- Li12MnO7 (Pnma): r2SCAN+U net magnetic moment μ 0.00 μB per atom
- Ni₂RhIn (F4̄3m, #216): r²SCAN net magnetic moment μ 0.28 μB per atom
- Sn₅C (P1̄, #2): r²SCAN net magnetic moment μ 0.00 μB per atom
- SrCr₃Si (P4/nmm, #129): r²SCAN net magnetic moment μ 0.00 μB per atom
- Bi4OTe3IF3 (R-3m): r2SCAN+rVV10 net magnetic moment μ 0.00 μB per atom
- TiTaN3 (Cmcm): r²SCAN net magnetic moment μ 0.00 μB per atom
- ordered FeGa₀.₅Al₀.₅ (I4/mmm, #139): r²SCAN net magnetic moment μ 0.00 μB per atom
- VSe (P6₃/mmc, #194): HSE06+D3 net magnetic moment μ 0.00 μB per atom
- CuNiCoSnS4 (P-421m): r2SCAN+rVV10 net magnetic moment μ 0.00 μB per atom
- SiTeS₄ (P1̄, #2): r2SCAN+rVV10 net magnetic moment μ 0.00 μB per atom
- TiGeRuO₆ (P2₁/c, #14): r2SCAN+U net magnetic moment μ 0.00 μB per atom
- Be3CrMo2N6 (Cm): r²SCAN net magnetic moment μ 0.00 μB per atom
- Mn₂ScWO₆ (P1, #1): r2SCAN+U net magnetic moment μ 0.00 μB per atom
- InGaTiO₅ (P1̄, #2): r2SCAN+U net magnetic moment μ 0.00 μB per atom
- Cu₂ZrGeO₆ (C2/m, #12): r2SCAN+U net magnetic moment μ 0.00 μB per atom
- BaZnTi₂N₄ (P4/nmm, #129): r²SCAN net magnetic moment μ 0.00 μB per atom
- LaTiTaN4 (Pbca): r²SCAN net magnetic moment μ 0.00 μB per atom
- LaY₂GaO₆ (P1, #1): r²SCAN net magnetic moment μ 0.00 μB per atom
- MnMoO₄ (I4₁md, #109): r2SCAN+U net magnetic moment μ 0.83 μB per atom
- LiLu(NO₃)₄ (P1, #1): HSE06 net magnetic moment μ 0.00 μB per atom
- ScW₂ (Fd3̄m, #227): r²SCAN net magnetic moment μ 0.00 μB per atom
- Sr₂ZnSiS₅ (Cc, #9): r²SCAN net magnetic moment μ 0.00 μB per atom
- Co3RhSi2 (P4/nmm): r²SCAN (remark: the magnetic order is undecided) net magnetic moment μ 0.50 μB per atom
- SrY2NiO5 (P21/c): r2SCAN+U net magnetic moment μ 0.00 μB per atom